{"compound": "Sr2HfRuO6", "space_group": "I4/m, #87", "system": "+1.12% shear strain between [110] and [001]", "method": "DFT (PBE)", "remark": "doubtful: the cells may differ in a second way, such as a distortion that only some of them made, so their differences needn't come from the stated change", "density of states within about 0.2 eV of the Fermi energy [states/eV per atom]": 0.283, "spin polarization near the Fermi level [%]": -98.94, "strain energy per atom [meV per atom]": -0.194, "τ [GPa]": 0.390}
{"compound": "HfNi2", "space_group": "I4/mmm, #139", "method": "DFT (PBEsol)", "density of states within about 0.2 eV of the Fermi energy [states/eV per atom]": 0.778, "mean carrier speed at the Fermi energy [10⁵ m/s]": 3.305}
{"compound": "ordered RbCuCl1.5Br1.5", "space_group": "Cm, #8", "method": "SCAN", "density of states within about 0.2 eV of the Fermi energy [states/eV per atom]": 0.630}
{"compound": "TiHfCN", "space_group": "P4/mmm", "method": "DFT (LDA)", "density of states within about 0.2 eV of the Fermi energy [states/eV per atom]": 0.304, "mean carrier speed at the Fermi energy [10⁵ m/s]": 6.452}
{"compound": "MoPd2NiGe2", "space_group": "P-4m2, #115", "system": "-2.4% biaxial strain in the (100) plane, other dimensions held", "method": "DFT (PBEsol)", "remark": "doubtful: the cells may differ in a second way, such as a distortion that only some of them made, so their differences needn't come from the stated change", "density of states within about 0.2 eV of the Fermi energy [states/eV per atom]": 0.927, "strain energy per atom [meV per atom]": 21.64}
{"compound": "AgCu2In", "space_group": "F-43m, #216", "method": "WC", "density of states within about 0.2 eV of the Fermi energy [states/eV per atom]": 0.263, "mean carrier speed at the Fermi energy [10⁵ m/s]": 13.00}
{"compound": "AuGaBi2", "space_group": "P3m1", "method": "DFT (PBE)", "density of states within about 0.2 eV of the Fermi energy [states/eV per atom]": 0.496}
{"compound": "Ti3CN2", "space_group": "P-3m1, #164", "method": "DFT (r2SCAN)", "density of states within about 0.2 eV of the Fermi energy [states/eV per atom]": 0.369}
{"compound": "LuPrSn6", "space_group": "P4/mmm, #123", "system": "+1.6% biaxial strain in the (001) plane, other dimensions held", "method": "DFT (r2SCAN)", "density of states within about 0.2 eV of the Fermi energy [states/eV per atom]": 0.728, "spin polarization near the Fermi level [%]": 36.91, "maximum spin magnetic moment on a single atom [Bohr magnetons]": 2.203}
{"compound": "WVS4", "space_group": "P-6m2", "system": "-3% biaxial strain in the (0001) plane, other dimensions held", "method": "SCAN", "density of states within about 0.2 eV of the Fermi energy [states/eV per atom]": 0.136, "spin polarization near the Fermi level [%]": -44.34, "maximum spin magnetic moment on a single atom [Bohr magnetons]": 0.919}
{"compound": "hafnium disilicide", "space_group": "Fddd, #70", "method": "DFT (PBE)", "density of states within about 0.2 eV of the Fermi energy [states/eV per atom]": 0.289}
{"compound": "aluminum antimonide", "space_group": "P63/mmc, #194", "method": "DFT (PBE)", "density of states within about 0.2 eV of the Fermi energy [states/eV per atom]": 0.388, "mean carrier speed at the Fermi energy [10⁵ m/s]": 8.374, "total energy per atom referenced to the wurtzite (B4) structure [meV per atom]": 200.3}
{"compound": "In2NAs", "space_group": "R3m, #160", "method": "DFT (PBE)", "density of states within about 0.2 eV of the Fermi energy [states/eV per atom]": 0.195, "mean carrier speed at the Fermi energy [10⁵ m/s]": 3.693}
{"compound": "Fe2Pt3Pd3", "space_group": "P4mm, #99", "method": "DFT (PBEsol)", "density of states within about 0.2 eV of the Fermi energy [states/eV per atom]": 1.067, "spin polarization near the Fermi level [%]": -40.41, "maximum spin magnetic moment on a single atom [Bohr magnetons]": 3.220}
{"compound": "NiAl2", "space_group": "P-3m1, #164", "method": "DFT (PBE)", "density of states within about 0.2 eV of the Fermi energy [states/eV per atom]": 0.427}
{"compound": "TaReSe4", "space_group": "P-6m2", "method": "DFT (PBE)", "density of states within about 0.2 eV of the Fermi energy [states/eV per atom]": 0.777}